Simulation summary

At the r2SCAN+U+rVV10 level, C12H18MnO14S2 (No. 2) shows a magnitude of e²qQ/h at the S site of 25.6 MHz and a max. NQR freq. (S) of 12.9 MHz.